| crystal | symmetry | method | heat of formation [eV per atom] | measured |
|---|---|---|---|---|
| Cu3AsTe4 | P-43m | r2SCAN+rVV10 | 0.0 | - |
| Be<sub>15</sub>SiB<sub>2</sub>C<sub>6</sub> | Pmmn, orthorhombic | r²SCAN | -0.2 | - |
| Sr2CrRuO6 | R-3 | r²SCAN | -2.4 | - |
| Rb<sub>5</sub>ZnGeBr<sub>3</sub> | P2<sub>1</sub>/m, monoclinic | r²SCAN | -1.3 | - |
| Bi<sub>4</sub>O<sub>5</sub>S | P2/c, monoclinic | r2SCAN+rVV10 | -1.2 | - |
| CaMoN<sub>3</sub> | C2/m, monoclinic | r²SCAN | -0.8 | - |
| NiSc<sub>2</sub>Se<sub>5</sub> | Cm, monoclinic | r2SCAN+rVV10 | -1.3 | - |
| CsLiMg<sub>3</sub>Co<sub>8</sub>Si<sub>16</sub>O<sub>40</sub>F<sub>8</sub> | C2, monoclinic | r2SCAN+U+rVV10 | -2.8 | - |
| ZrB<sub>3</sub> | P-62m, hexagonal | r²SCAN | -0.5 | - |
| Hf<sub>2</sub>TiN<sub>4</sub> | Pnma, orthorhombic | r²SCAN | -1.8 | - |
| VNi3P3 | Cm | r2SCAN+rVV10 | -0.6 | - |
| GaSnTaS<sub>5</sub> | P-1, triclinic | r2SCAN+rVV10 | -0.8 | - |
| Au<sub>2</sub>GeMoO<sub>6</sub> | P3, trigonal | r²SCAN | -1.3 | - |
| PtHf<sub>2</sub>S<sub>5</sub> | P6<sub>3</sub>/mmc, hexagonal | r2SCAN+rVV10 | -1.2 | - |
| Sr<sub>2</sub>CoPdO<sub>4</sub> | I4/mmm, tetragonal | HSE | -1.9 | - |
| Cu<sub>2</sub>ZnO<sub>2</sub> | P1, triclinic | r²SCAN | -0.8 | - |
| Sr2ZnSiS5 | P21/c | r2SCAN+rVV10 | -1.6 | - |
| ZrVSi | P4/nmm, tetragonal | r²SCAN | -0.8 | - |
| LiFe<sub>3</sub>Pt<sub>2</sub>O<sub>9</sub> | P6<sub>3</sub>/mcm, hexagonal | r2SCAN+U | -1.3 | - |
| CrNi2Ga2 | P2/m | r²SCAN | -0.3 | - |
| SiSe | P-1, triclinic | r2SCAN+rVV10 | -0.4 | - |
| Er(OH)Se | P21/m | r2SCAN+rVV10 | -2.2 | - |
| Cu2ZnNiO5 | Cmmm | r2SCAN+U | -0.8 | - |
| K<sub>2</sub>Fe<sub>2</sub>Si<sub>2</sub>O<sub>7</sub>(O<sub>2</sub>) | P-1, triclinic | r²SCAN | -2.1 | - |
| Au<sub>2</sub>SnO<sub>4</sub> | P2<sub>1</sub>, monoclinic | r2SCAN+rVV10 | -0.9 | - |
| Ca<sub>3</sub>N<sub>2</sub> | Pnma, orthorhombic | r²SCAN | -0.8 | Ca3N2 (Ia-3): formation enthalpy = -108.2 kcal/mol, or -0.9384 eV/atom (298 K) |
| GdNbSiN<sub>4</sub> | Pna2<sub>1</sub>, orthorhombic | r²SCAN | -1.3 | - |
| Ca<sub>2</sub>Cu<sub>2</sub>Te<sub>3</sub> | P-1, triclinic | r²SCAN | -1.1 | - |
| CaMg<sub>2</sub>Ga<sub>2</sub>N<sub>4</sub> | Cm, monoclinic | r²SCAN | -0.8 | - |
| Zr3MoN5 | P-1 | r²SCAN | -1.5 | - |
| La12Cu5Si3BSe12S16 | P1 | rev-vdW-DF2 | -1.6 | - |
| Rh<sub>2</sub>Sn<sub>6</sub>Ge | P6<sub>3</sub>/mmc, hexagonal | r²SCAN | -0.1 | - |